Simulation summary

Compound & Symmetry & System & Method & Remark & Result \\
\hline
baddeleyite-type HfO2 & - & nitrogen dopant on an oxygen site next to a tin dopant on a hafnium site, charge 0, spin 1/2, on the O site with 3 Hf at a mean 2.08 Å, about C1 symmetry, nucleus: O with 3 Hf at 2.03 to 2.14 Å, 2.87 Å from the atom with the most spin & HSE06 hybrid DFT & this charge is never the stable one & isotropic ¹⁷O hyperfine coupling a -6.96 MHz; axial ¹⁷O hyperfine coupling b (A∥ = a + 2b) -4.42 MHz; quadrupole coupling eQVzz/h of ¹⁷O -0.73 MHz; field-gradient asymmetry η 0.61; net spin on the atom (in its Voronoi cell) 0.026 electrons; net s spin on the atom (in its PAW sphere) 0.001 electrons \\
α-Al2O3 & - & magnesium dopant on an aluminum site next to a silicon dopant on an aluminum site, charge -1, spin 1/2, about C1 symmetry, nucleus: O with 3 Al at 1.79 to 1.92 Å, 2.35 Å from the atom with the most spin & r2SCAN on HSE06 geometries & this charge is never the stable one; in a test radical the isotropic part was over 25% off the all-electron value & isotropic ¹⁷O hyperfine coupling a -115 MHz; axial ¹⁷O hyperfine coupling b (A∥ = a + 2b) -13.3 MHz \\
baddeleyite (ZrO2) & - & niobium dopant on a zirconium site next to an oxygen vacancy defect, charge +2, spin 1/2, on the O site with 3 Zr at a mean 2.09 Å, about C1 symmetry, nucleus: O with 2 Zr at 2.04 to 2.15 Å and 1 Nb at 2.10 Å, 2.1 Å from the atom with the most spin & DD-PBE0 on HSE06 geometries & - & isotropic ¹⁷O hyperfine coupling a 3.19 MHz; axial ¹⁷O hyperfine coupling b (A∥ = a + 2b) -3.84 MHz; quadrupole coupling eQVzz/h of ¹⁷O 2.20 MHz; net spin on the atom (in its Voronoi cell) 0.040 electrons \\
beta-Ga2O3 & C2/m & iron dopant on a gallium site next to a lithium dopant on a gallium site, charge -1, spin 2, on the Ga site with 4 O at a mean 1.84 Å and the Ga site with 6 O at a mean 2.00 Å, about C1 symmetry, nucleus: O with 2 Ga at 1.84 to 1.85 Å and 1 Fe at 1.93 Å, 1.93 Å from the atom with the most spin & DD-PBE0 on HSE06 geometries & - & isotropic ¹⁷O hyperfine coupling a -15.2 MHz; axial ¹⁷O hyperfine coupling b (A∥ = a + 2b) 1.68 MHz; quadrupole coupling eQVzz/h of ¹⁷O 6.61 MHz; net spin on the atom (in its Voronoi cell) 0.072 electrons \\
ordered Hf0.5Zr0.5O2 & Pc & titanium dopant on a hafnium site next to hydrogen in an interstitial position, polar orthorhombic phase, Hf and Zr in alternate (001) planes, charge -2, spin 1/2, about C1 symmetry, nucleus: O with 1 Ti at 2.05 Å, 2 Zr at 2.06 to 2.09 Å and 1 H at 2.32 Å, 2.05 Å from the atom with the most spin & PBEsol on HSE06 geometries & - & isotropic ¹⁷O hyperfine coupling a 2.88 MHz; axial ¹⁷O hyperfine coupling b (A∥ = a + 2b) -0.96 MHz; quadrupole coupling eQVzz/h of ¹⁷O 1.13 MHz; net spin on the atom (in its Voronoi cell) -0.003 electrons \\